Calculated properties

DFT-r2SCAN run on Mg at the (10-11)[1-210] symmetric tilt grain boundary in hcp Ru, one solute atom per 0.66 nm² (remark: not checked against measurements) finished: solute segregation energy at the as-cleaved fracture surface, no redistribution to more stable sites, relative to a substitutional site in bulk Ru (negative means attraction to the surface) = -1.52 eV